Computed values

- LaTi2Al4 intermetallic (No. 139): GGA-PBEsol density of states within about 0.2 eV of the Fermi energy 0.998 states/eV per atom, polycrystalline shear modulus in the Voigt-Reuss-Hill approximation 48.32 GPa, polycrystalline Young's modulus (Hill) 122.6 GPa, second-order elastic constant C11 144.2 GPa, second-order elastic constant C12 72.04 GPa, second-order elastic constant C13 67.69 GPa
- Ga2AlN2As (P3m1): GGA-PBEsol density of states within about 0.2 eV of the Fermi energy 0.155 states/eV per atom, polycrystalline shear modulus in the Voigt-Reuss-Hill approximation 49.72 GPa, polycrystalline Young's modulus (Hill) 130.9 GPa, second-order elastic constant C11 194.7 GPa, second-order elastic constant C12 57.15 GPa, second-order elastic constant C13 82.37 GPa
- In2CuAu intermetallic (No. 38): WC density of states within about 0.2 eV of the Fermi energy 0.335 states/eV per atom
- Sb3Ga2N4As (No. 160), on the lattice of In3Ga2N4As: GGA-PBEsol (remark: doubtful) density of states within about 0.2 eV of the Fermi energy 0.247 states/eV per atom
- yttrium silver arsenide (YAgAs) (No. 194), on the lattice of YPdAs: LDA density of states within about 0.2 eV of the Fermi energy 0.556 states/eV per atom
- TaMoVCrC2 (P4mm): LAK density of states within about 0.2 eV of the Fermi energy 0.531 states/eV per atom
- Ru3Cu (Pmmm): LDA density of states within about 0.2 eV of the Fermi energy 1.093 states/eV per atom, mean Fermi speed 3.602 10⁵ m/s
- copper gallium germanide (Cu2Ga2Ge) (No. 164), on the lattice of Rh2Ga2Ge: HSE density of states within about 0.2 eV of the Fermi energy 0.278 states/eV per atom
- Sr2IrCd intermetallic (No. 8), +1.5% biaxial strain in the (001) plane: r²SCAN density of states within about 0.2 eV of the Fermi energy 0.686 states/eV per atom, mean Fermi speed 4.201 10⁵ m/s, energy difference ΔE with respect to the unstrained lattice 5.238 meV per atom, avg. in-plane stress (+ = tension) 1.516 GPa
- Ta2WAl3 intermetallic (No. 166): GGA-PBEsol density of states within about 0.2 eV of the Fermi energy 0.627 states/eV per atom, polycrystalline shear modulus in the Voigt-Reuss-Hill approximation 108.5 GPa, polycrystalline Young's modulus (Hill) 273.0 GPa, second-order elastic constant C11 322.5 GPa, second-order elastic constant C12 133.9 GPa, second-order elastic constant C13 111.7 GPa
- magnesium platinum gallium germanide (Mg4Pt2GaGe) (No. 187): BLYP density of states within about 0.2 eV of the Fermi energy 0.164 states/eV per atom
- Ti3Ni2Ga intermetallic (No. 123), on the lattice of Sc3Ni2Ga: AM05+SOC density of states within about 0.2 eV of the Fermi energy 1.529 states/eV per atom, largest local spin magnetic moment μ_spin 0.279 μ_B, largest magnitude of the atomic orbital moment μL 0.005 μ_B
- CaLaIn4 intermetallic (No. 44), -2% uniaxial strain along [100]: GGA-PBEsol density of states within about 0.2 eV of the Fermi energy 0.544 states/eV per atom, energy difference ΔE with respect to the unstrained lattice 2.248 meV per atom, σ (uniaxial, tension positive) -1.380 GPa
- ZrAuCu4 intermetallic (No. 216), +1.6% biaxial strain in the (111) plane, other dimensions held: r2SCAN+SOC density of states within about 0.2 eV of the Fermi energy 0.533 states/eV per atom, energy difference ΔE with respect to the unstrained lattice 8.155 meV per atom, avg. in-plane stress (+ = tension) 5.658 GPa
- SnCu intermetallic (No. 191): BEEF-vdW density of states within about 0.2 eV of the Fermi energy 0.424 states/eV per atom, relative energy vs. the P63/mmc polymorph 83.22 meV per atom
- strontium indium aluminum germanide (SrInAlGe2) (No. 156): MS0 density of states within about 0.2 eV of the Fermi energy 0.093 states/eV per atom
- corundum vanadium sesquioxide (No. 167), +2% biaxial strain in the (11-20) plane, other dimensions held: r²SCAN density of states within about 0.2 eV of the Fermi energy 0.463 states/eV per atom, near-EF spin polarization 100 %, largest local spin magnetic moment μ_spin 1.675 μ_B [lab value: unstrained V2O3 (R-3c): ordered moment 1.2 μB (for V)]
- platinum nickel sulfide (PtNiS4) (No. 12): LDA density of states within about 0.2 eV of the Fermi energy 0.369 states/eV per atom
- TiAgIn intermetallic (No. 194): HSE density of states within about 0.2 eV of the Fermi energy 0.634 states/eV per atom, polycrystalline shear modulus in the Voigt-Reuss-Hill approximation 48.58 GPa, polycrystalline Young's modulus (Hill) 126.4 GPa, second-order elastic constant C11 196.0 GPa, second-order elastic constant C12 86.88 GPa, second-order elastic constant C13 49.97 GPa
- VNi5 intermetallic (No. 65): MGGAC density of states within about 0.2 eV of the Fermi energy 1.044 states/eV per atom
- W2Nb intermetallic (No. 63): LDA density of states within about 0.2 eV of the Fermi energy 0.406 states/eV per atom
- hafnium selenide (HfSe) (No. 194), on the lattice of TiSe: HISS density of states within about 0.2 eV of the Fermi energy 0.253 states/eV per atom, mean Fermi speed 5.146 10⁵ m/s
- TaCu (Cmcm): optB88-vdW density of states within about 0.2 eV of the Fermi energy 0.683 states/eV per atom, mean Fermi speed 4.098 10⁵ m/s
- PtSi4C4Sn (No. 156), +1% biaxial strain in the (11-20) plane: MS2 density of states within about 0.2 eV of the Fermi energy 0.153 states/eV per atom
- Sn3TeSe5 (No. 146), on the lattice of Pt3TeSe5: r2SCAN+rVV10 density of states within about 0.2 eV of the Fermi energy 0.184 states/eV per atom
- Nb5Fe (Cmmm), on the lattice of V5Fe: SCAN density of states within about 0.2 eV of the Fermi energy 0.532 states/eV per atom
- molybdenum mononitride (MoN) (No. 194): r2SCAN+D3(BJ) density of states within about 0.2 eV of the Fermi energy 0.350 states/eV per atom
- Mn2GaB6 (R-3m), on the lattice of Al2GaB6: vdW-DF-cx+SOC density of states within about 0.2 eV of the Fermi energy 0.416 states/eV per atom, largest local spin magnetic moment μ_spin 2.654 μ_B, largest magnitude of the atomic orbital moment μL 0.012 μ_B
- 3R-niobium disulfide, -0.5% biaxial strain in the (0001) plane: r²SCAN density of states within about 0.2 eV of the Fermi energy 0.900 states/eV per atom, mean Fermi speed 2.242 10⁵ m/s
- CsCl-type MnPd, -1.2% biaxial strain in the (001) plane: GGA-PBEsol (remark: not the ground state) density of states within about 0.2 eV of the Fermi energy 0.560 states/eV per atom, near-EF spin polarization -53.70 %, largest local spin magnetic moment μ_spin 3.962 μ_B, avg. in-plane stress (+ = tension) 0.646 GPa [lab value: unstrained MnPd (CuAuI type, P4/mmm): ordered moment 4.4 μB (for Mn, 298 K, neutron diffraction)]
- YInCu intermetallic (No. 107): optB88-vdW density of states within about 0.2 eV of the Fermi energy 0.700 states/eV per atom, mean Fermi speed 4.594 10⁵ m/s
- AlGeSb (No. 164), on the lattice of GaGeSb: HSE density of states within about 0.2 eV of the Fermi energy 0.051 states/eV per atom